DFT results

DFT-PBEsol run on hydroxylated α-Al2O3(0001) with a bridging OH density of 15.3 nm⁻², band of the O-H stretch of weakly hydrogen-bonded OH bonded to two Al (the higher in wavenumber of 2 such; one mode per cell) at the reacting site after the step O-H* + SiMe2(NMe2)2 → O-SiMe2(NMe2)* + HNMe2, simulation cell of 1.4 nm² (remark: not checked against measurements; the product may have lower forms) finished: out-of-plane IR intensity per cell = 42 km/mol
DFT-PBEsol run on Si(100)-(2×1), with one H on each dimer atom, band of the symmetric C-H stretch of CH2 bonded to C and Si (mixed with the symmetric C-H stretch of CH2 bonded to two C; one mode per cell) at the reacting site after the step Si-H* + Si(nPr)Cl3 → Si-Si(nPr)Cl2* + HCl, 1.2 nm² cell (remark: not checked against measurements; the product may have lower forms) finished: out-of-plane IR intensity per cell = 2.6 km/mol
rev-vdW-DF2 run on amorphous Si2N2O at surface coverages of 1.7 nm⁻² for NH2, 3.4 nm⁻² for OH and 3.4 nm⁻² for NH, band of the O-H stretch of hydrogen-bonded OH bonded to Si (mixed with the N-H stretch of hydrogen-bonded NH bonded to two Si; the lower in wavenumber of 2 such; one mode per cell), simulation cell of 1.2 nm² (remark: not checked against measurements; one small patch, and a learned potential made the glass) finished: out-of-plane IR intensity per cell = 13 km/mol
r²SCAN+rVV10 run on H-terminated Ge(110) (apart from the reaction site), band of the symmetric Si-H stretch of SiH3 bonded to Ge (one mode per cell) at the reacting site before the step SiH3* → SiH* + H2(g) (at two bonded surface atoms (Ge-SiH3 and Ge-H)), simulation cell of 1.4 nm² (remark: not checked against measurements; this method's intensities are noisy on Si and Ge, and weak ones by twofold or more) finished: out-of-plane IR intensity per cell = 32 km/mol
DFT-PBEsol run on HfO2(-111) (monoclinic, hydroxylated, terminal OH 2.3/nm², bridging OH 2.3/nm²), band of the bend of OH bonded to Hf (mixed with the torsion of OH bonded to Hf; the higher in wavenumber of 2 such; one mode per cell) at the reacting site after the step Mo(CO)6 → Mo(CO)5* + CO, simulation cell of 1.3 nm² (remark: not checked against measurements; the product may have lower forms) finished: out-of-plane IR intensity per cell = 8.3 km/mol
DFT-PBEsol run on β-Si3N4(0001) with 6.0 NH2/nm² and 6.0 NH/nm², band of the N-H stretch of hydrogen-bonded NH bonded to Hf and Si (one mode per cell) at the reacting site after the step N-H* + HfCp(NMe2)3 → N-Hf(C5H5)(NMe2)2* + HNMe2, simulation cell of 1.5 nm² (remark: not checked against measurements; the product may have lower forms) finished: out-of-plane IR intensity per cell = 64 km/mol
DFT-PBEsol run on α-cristobalite SiO2(101) surface with 4.9 single silanol groups per nm², band of the bend of OH bonded to Si (mixed with the Si-O stretch of OH bonded to Si; 6 modes per cell) at the reacting site after the step O-H* + MoOCl4 → O-MoOCl3* + HCl, simulation cell of 1.6 nm² (remark: not checked against measurements; the product may have lower forms; rough, from few k-points) finished: in-plane infrared intensity Ix + Iy per cell = 410 km/mol
r²SCAN+rVV10 run on clean Si0.75Ge0.25(001)-2×1, band of the bend of SiH bonded to two Cl and Si (the lower in wavenumber of 2 such; one mode per cell) at the reacting site after the step SiH2Cl2(g) → SiHCl2* + H* (at the two atoms of one dimer (bare Si and bare Si)), simulation cell of 2.4 nm² (remark: not checked against measurements; this method's intensities are noisy on Si and Ge, and weak ones by twofold or more; the product may have lower forms) finished: out-of-plane IR intensity per cell = 69 km/mol
DFT-PBEsol run on clean Si0.5Ge0.5(001)-2×1, band of the rock of GeH3 bonded to Si (mixed with the motion of the slab's own bonds; 2 modes per cell) at the reacting site after the step GeH4(g) → GeH3* + H* (at the two atoms of one dimer (bare Si and bare Si)), simulation cell of 2.5 nm² (remark: not checked against measurements; the product may have lower forms) finished: out-of-plane IR intensity per cell = 0.6 km/mol
r²SCAN+rVV10 run on GaN(10-10) surface with each top-layer Ga capped by one OH and each top-layer N by one H, band of the bend of NH bonded to three Ga (the lower in wavenumber of 2 such; 2 modes per cell), simulation cell of 1.0 nm² (remark: not checked against measurements) finished: out-of-plane IR intensity per cell = 0.1 km/mol
DFT-PBEsol run on AlN(0001) surface with 75% of the surface Al sites terminated by OH and 25% by H2O, band of the O-H stretch of weakly hydrogen-bonded OH bonded to Al (the higher in wavenumber of 2 such; one mode per cell), simulation cell of 1.0 nm² (remark: not checked against measurements; the slab has an unscreened polarization field; rough, from few k-points) finished: in-plane infrared intensity Ix + Iy per cell = 77 km/mol
r²SCAN+rVV10 run on 4H-SiC(0001), with one H on each top Si atom, band of the Si-H stretch of SiH bonded to three C (4 modes per cell) at the reacting site before the step Si-H* + SiMe3(NMe2) → Si-SiMe3* + HNMe2, 1.0 nm² cell (remark: not checked against measurements) finished: out-of-plane IR intensity per cell = 68 km/mol
rev-vdW-DF2 run on Mo(110), with half a layer of O in threefold hollows (2×1), band of the antisymmetric Mo-O stretch of O bonded to three Mo (the lower in wavenumber of 2 such; 8 modes per cell), simulation cell of 1.1 nm² (remark: not checked against measurements) finished: out-of-plane IR intensity per cell = 3.7 km/mol
rev-vdW-DF2 run on In2O3(111) (bixbyite, hydroxylated, 3.4 bridging OH/nm²), band of the bend of OH bonded to two In (one mode per cell) at the reacting site before the step O-H* + MoO2Cl2 → O-MoO2Cl* + HCl, simulation cell of 1.8 nm² (remark: not checked against measurements) finished: out-of-plane IR intensity per cell = 0.2 km/mol